Computed values

Within HSE12, monoclinic Sr$_2$PtZn(010) surface in P2$_1$/m, no. 11 (8.8 Å thick film) is found to have an electron work function of 2.75 eV.